First-principles data

Nb<sub>2</sub>V<sub>3</sub>W<sub>2</sub> (C2/m)
functional: r²SCAN
niobium 4d density of states at the Fermi energy per eV per niobium atom: 0.82
vanadium 3d density of states at the Fermi energy per eV per vanadium atom: 1.35
tungsten 5d density of states at the Fermi energy per eV per tungsten atom: 0.49

Ni<sub>3</sub>Cu<sub>4</sub>Ge<sub>2</sub> (P-62m)
functional: r²SCAN
nickel 3d density of states at the Fermi energy per eV per nickel atom: 0.51
copper 3d density of states at the Fermi energy per eV per copper atom: 0.080
germanium 4s density of states at the Fermi energy per eV per germanium atom: 0.068
germanium 4p density of states at the Fermi energy per eV per germanium atom: 0.22

Rh<sub>4</sub>AuZn<sub>5</sub> (P4/mmm)
functional: r²SCAN
rhodium 4d density of states at the Fermi energy per eV per rhodium atom: 0.56
gold 5d density of states at the Fermi energy per eV per gold atom: 0.046
zinc 3d density of states at the Fermi energy per eV per zinc atom: 0.015

Zn<sub>3</sub>Cr<sub>4</sub>PaO<sub>12</sub> (Im-3)
functional: r²SCAN+U
zinc 3d density of states at the Fermi energy per eV per zinc atom: 0.043
chromium 3d density of states at the Fermi energy per eV per chromium atom: 0.94
protactinium 6d density of states at the Fermi energy per eV per protactinium atom: 0.058
protactinium 5f density of states at the Fermi energy per eV per protactinium atom: 0.15
oxygen 2p density of states at the Fermi energy per eV per oxygen atom: 0.22